First-principles data

Task: estimate the r2SCAN molecular dynamics result for the recoil ejection of P from the surface of bare InP(110) (kick 25° from the outward normal at a random open azimuth to the P atom, which has 3 P-In bonds to the surface and lies 0.01 Å below the highest atom, 1.47 nm² cell at 0 K, one trajectory after a recoil of 7.278 eV).
Answer: displacement of P along the outward surface normal after 9.49 fs 0.57 angstrom, displacement of P along the outward surface normal after 18.42 fs 1.05 angstrom, displacement of P along the outward surface normal after 28.58 fs 1.53 angstrom, displacement of P along the outward surface normal after 42.19 fs 2.05 angstrom, displacement of P along the outward surface normal after 57.36 fs 2.52 angstrom and displacement of P along the outward surface normal after 79.19 fs 3.03 angstrom